Calculated properties

## β-carborundum, +2.25% shear strain between [110] and [001]
GFN1-xTB (tight binding) results
E_strain: 3.149 meV atom⁻¹
shear stress τ: 3.985 GPa

## ZnS (zinc monosulfide) (space group P6₃mc, hexagonal), +1% uniaxial strain along [1-100]
r2SCAN results
E_strain: 0.614 meV atom⁻¹
tension-positive uniaxial stress: 1.022 GPa

## 3R-copper aluminum dioxide, +2% biaxial strain in the (10-10) plane
r2SCAN-L results
E_strain: 11.00 meV atom⁻¹
mean in-plane stress σ_∥ (positive = tensile): 8.811 GPa

## In₄SeS₃ (space group Cm, monoclinic), +1% biaxial strain in the (100) plane
PET-OMAD-S+D3(BJ) (machine-learned potential) results
E_strain: 1.442 meV atom⁻¹
mean in-plane stress σ_∥ (positive = tensile): 0.890 GPa

## SC16 gallium monoarsenide, +2.25% biaxial strain in the (111) plane, other dimensions held
CHGNet 0.3.0+D3(BJ) (machine-learned potential) results
E_strain: 7.290 meV atom⁻¹
mean in-plane stress σ_∥ (positive = tensile): 1.958 GPa

## SrY2F8 (space group C2/m), -1.5% uniaxial strain along [001]
PBEsol results
E_strain: 1.270 meV atom⁻¹
tension-positive uniaxial stress: -2.097 GPa

## wolframite-type scandium orthotantalate (space group P2/c, monoclinic), -2% uniaxial strain along [010]
PET-OMat-S (machine-learned potential) results
E_strain: 2.587 meV atom⁻¹
tension-positive uniaxial stress: -3.477 GPa

## Ga₃In₂P₄Sb (space group R3m, rhombohedral), -0.8% biaxial strain in the (0001) plane
PBEsol results
E_strain: 1.407 meV atom⁻¹
mean in-plane stress σ_∥ (positive = tensile): -1.194 GPa

## Al6P5As (space group P-4m2), +1.6% uniaxial strain along [001]
SOGGA11 results
E_strain: 1.186 meV atom⁻¹
tension-positive uniaxial stress: 1.184 GPa

## MgHgSn₂P₄ (magnesium mercury tin phosphide) (space group I4̄, tetragonal), +1.6% uniaxial strain along [001]
MACE-MPA-0 (machine-learned potential) results
E_strain: 0.751 meV atom⁻¹
tension-positive uniaxial stress: 0.579 GPa

## Pb₃Sn₃S₂Se₄ (space group C2, monoclinic), +0.5% biaxial strain in the (010) plane
PET-OMat-S (machine-learned potential) results
E_strain: 0.341 meV atom⁻¹
mean in-plane stress σ_∥ (positive = tensile): 0.391 GPa

## CdZn₃Be₂Se₂Te₄ (space group C2, monoclinic), +1% uniaxial strain along [100]
PET-OMat-S (machine-learned potential) results
E_strain: 0.360 meV atom⁻¹
tension-positive uniaxial stress: 0.451 GPa

## rock-salt MgSe (space group Fm-3m), +1.2% uniaxial strain along [001]
PBEsol+D3 results
E_strain: 1.110 meV atom⁻¹
tension-positive uniaxial stress: 1.444 GPa

## Mg₂CdZnO₄ (magnesium cadmium zinc oxide) (space group R3m, rhombohedral), +2% uniaxial strain along [0001]
PBEsol results
E_strain: 3.023 meV atom⁻¹
tension-positive uniaxial stress: 5.033 GPa

## Li2TlGaTe4 (space group I-4), -1% uniaxial strain along [001]
PBEsol+D3 results
E_strain: 0.188 meV atom⁻¹
tension-positive uniaxial stress: -0.201 GPa

## rock-salt cadmium monosulfide, -0.5% uniaxial strain along [110]
N12 results
E_strain: 0.210 meV atom⁻¹
tension-positive uniaxial stress: -0.462 GPa

## half-Heusler PtTiGe (space group F4̄3m, cubic), +3% biaxial strain in the (110) plane, other dimensions held
MACE-MPA-0 (machine-learned potential) results
E_strain: 33.69 meV atom⁻¹
mean in-plane stress σ_∥ (positive = tensile): 9.262 GPa

## PbMg₂SiSb₄ (space group I4̄, tetragonal), -1.6% biaxial strain in the (001) plane
PBEsol results
E_strain: 2.409 meV atom⁻¹
mean in-plane stress σ_∥ (positive = tensile): -0.747 GPa

## zinc-blende AlAs (space group F-43m), +2% biaxial strain in the (111) plane
r2SCAN results
E_strain: 9.488 meV atom⁻¹
mean in-plane stress σ_∥ (positive = tensile): 3.221 GPa

## tetragonal scheelite bismuth vanadium tetraoxide, +2% uniaxial strain along [001], other dimensions held
r2SCAN+D3(BJ) results
E_strain: 2.864 meV atom⁻¹
tension-positive uniaxial stress: 3.547 GPa

## Sr₃InO (strontium indium oxide) (space group Pm3̄m, cubic), -2% biaxial strain in the (001) plane
r2SCAN results
remark: doubtful
E_strain: 2.791 meV atom⁻¹

## weberite strontium pyroantimonate, -2.4% biaxial strain in the (001) plane, other dimensions held
MACE-MPA-0 (machine-learned potential) results
E_strain: 17.37 meV atom⁻¹
mean in-plane stress σ_∥ (positive = tensile): -8.765 GPa

## wurtzite-derived beryllium silicon nitride, +0.8% biaxial strain in the (001) plane
PET-OMat-S (machine-learned potential) results
E_strain: 1.976 meV atom⁻¹
mean in-plane stress σ_∥ (positive = tensile): 4.583 GPa

## Zn₅NiO₆ (zinc nickel oxide) (space group C2/m, monoclinic), +1.5% shear strain between [100] and [010]
PET-OMat-S (machine-learned potential) results
E_strain: 0.453 meV atom⁻¹
shear stress τ: 0.984 GPa

## Na₂PbI₄ (sodium lead iodide) (space group Cmmm, orthorhombic), +2.4% biaxial strain in the (001) plane, other dimensions held
PBEsol results
E_strain: 3.064 meV atom⁻¹
mean in-plane stress σ_∥ (positive = tensile): 0.506 GPa

## BiCaS₂Br (space group C2/m, monoclinic), +1% biaxial strain in the (010) plane
PBEsol results
E_strain: 1.023 meV atom⁻¹
mean in-plane stress σ_∥ (positive = tensile): 0.606 GPa

## KLiO (potassium lithium oxide) (space group Cmce, orthorhombic), +1.5% shear strain between [100] and [010]
r2SCAN results
E_strain: 0.021 meV atom⁻¹
shear stress τ: 0.050 GPa

## intermetallic TiPd₇ (space group I4/mmm, tetragonal), -1.2% biaxial strain in the (100) plane
EAM (force field) results
E_strain: 1.620 meV atom⁻¹
mean in-plane stress σ_∥ (positive = tensile): -1.493 GPa

## intermetallic Co₂HfGa (space group P4/mmm, tetragonal), +3% biaxial strain in the (001) plane, other dimensions held
MACE-MPA-0 (machine-learned potential) results
E_strain: 22.79 meV atom⁻¹
mean in-plane stress σ_∥ (positive = tensile): 8.340 GPa

## GaAlB2N4 (space group R3m), +0.5% biaxial strain in the (0001) plane
PET-OMAD-S (machine-learned potential) results
E_strain: 0.716 meV atom⁻¹
mean in-plane stress σ_∥ (positive = tensile): 2.718 GPa

## SnPb₅S₄Se₂ (space group P3̄m1, trigonal), +2.4% biaxial strain in the (11-20) plane, other dimensions held
r2SCAN results
E_strain: 12.02 meV atom⁻¹
mean in-plane stress σ_∥ (positive = tensile): 2.788 GPa

## Ge₆SSeTe₄ (space group P3m1, trigonal), -2% biaxial strain in the (0001) plane
r2SCAN+rVV10 results
E_strain: 6.448 meV atom⁻¹
mean in-plane stress σ_∥ (positive = tensile): -2.047 GPa